Computed values

We ran HSE on a Si dangling bond (backed by two N and one O) with Sb in place of the Si near the interface of SiO2 on Si3N4 (within non-crystalline Si3N4, 0.7 Å from interface no. 2) (remark: one site in one model; not checked against measurements) and found that its passivation reaction energy (negative if exothermic) exchanging atoms with rhombohedral Sb and Si (Fermi level at mid-gap of amorphous Si3N4) is 1.12 eV.
We ran r²SCAN on a Si dangling bond (backed by three Si) with Sb in place of the Si near the interface of HfO2 on Si(001) (0.7 Å into the Si from interface 2, the lower (001) face of Si against HfO2) (remark: one site in one model; not checked against measurements) and found that its passivation reaction energy (negative if exothermic) exchanging atoms with rhombohedral Sb and Si (Fermi level at mid-gap of Si) is -0.78 eV.